LDA predicts that GeHfO4 (Cmmm, no. 65) has a computed energy band gap of 1.54 eV.
PBEsol gives HgZn2Sn (F-43m, no. 216) a mass per unit volume of 9.245 g cm⁻³, a mean nearest-neighbour (NN) spacing of 2.972 Å, a cell length a of 6.864 Å and a mean distance between the tin site and the 8 closest atoms of 2.972 Å.